Na3LiMo4O12 in Im-3m | DFT (r2SCAN) | density ρ: 4.70 g/cm^3 | decomposition energy ΔE_d (compound minus competing phases): 48 meV per atom | cohesive energy per atom: 5.24 eV atom⁻¹ | density of states at the Fermi level: 0.21 per eV per atom
cubic CsGeCl3 in Pm-3m | DFT (r2SCAN) | density ρ: 3.52 g/cm^3 | cohesive energy per atom: 3.19 eV atom⁻¹; vs experiment: CsGeCl3 (hexagonal): density 3.15 g/cm³ (298 K)
La2NiMnO6 in Fm-3m | DFT (r2SCAN) | density ρ: 7.10 g/cm^3 | decomposition energy ΔE_d (compound minus competing phases): 29 meV per atom | cohesive energy per atom: 6.09 eV atom⁻¹
POF3 in P-3m1 | r2SCAN+rVV10 | density ρ: 2.48 g/cm^3 | decomposition energy ΔE_d (compound minus competing phases): -19 meV per atom | cohesive energy per atom: 4.48 eV atom⁻¹; vs experiment: POF3 (phase not stated): density 1.7 g/cm³ (at the melting point)